| formula | symmetry | theory | result |
|---|---|---|---|
| BiMg14Y | Amm2 | r2SCAN meta-GGA | yttrium 4d density of states at the Fermi energy per eV per yttrium atom 1.22; bismuth 6s density of states at the Fermi energy per eV per bismuth atom 0.013; bismuth 6p density of states at the Fermi energy per eV per bismuth atom 0.20 |
| Ag4Sr2Sb3As | P-4m2 | r2SCAN+rVV10 | magnitude of CQ(As) 129 MHz; highest-frequency As NQR line 64.7 MHz |
| Pt2MoGeSi2 | Pmc2_1 | r2SCAN meta-GGA | average interband dielectric loss factor ε″ over the 800–2500 nm band 11 |
| ZnCdAsBr | R3m | r2SCAN+rVV10 | absorption cross section per particle volume (C_abs/V) for a small sphere immersed in water, 400 to 700 nm 3.9 μm²/μm³; absorption cross section per particle volume (C_abs/V) for a small sphere immersed in water, 700 to 1350 nm 0.42 μm²/μm³ |
| MgTiO4B | P2_1/c | r2SCAN+U | Vzz(Mg) -0.66 ×10²¹ V/m²; electric field gradient asymmetry η at the magnesium nucleus 0.88; magnitude of CQ(Mg) 3.18 MHz; highest-frequency Mg NQR line 0.857 MHz; Vzz(Ti) 5.21 ×10²¹ V/m²; electric field gradient asymmetry η at the titanium nucleus 0.34 |
| Cr2InNa3Se6 | C2/m | r2SCAN shifted to the HSE06 gap | refractive index n for 589 nm light polarised almost normal to the a–b plane 2.92; real part of the refractive index for E ∥ b at 589 nm 3.47; index of refraction at 589 nm along a principal axis tilted 3° from a 3.50 |
| Ti2Nb2Ni2C | I-4m2 | r2SCAN meta-GGA | DOS at the Fermi level 0.90 per eV per atom |
| GaFe2 | P-62m | r2SCAN meta-GGA | hyperbolic bandwidth 0.00 eV; average interband dielectric loss factor ε″ over the 800–2500 nm band 30 |
| Nd2OSeF2 | P6_3/m | r2SCAN meta-GGA | conduction-band effective mass 1.20 m_0 |
| Pt3Zn2Ga | P-3m1 | r2SCAN meta-GGA | Fermi-level DOS including spin-orbit effects 0.43 per eV per atom |
| Ag6S2F | C2/m | r2SCAN meta-GGA | avg. Bader vol. (Ag) 17.1 Å^3; avg. Bader vol. (S) 19.6 Å^3; avg. Bader vol. (F) 11.8 Å^3 |
| C18H22N4O4 | P-1 | r2SCAN+rVV10 | mh at 14° to the (100) plane normal 35 m_0 |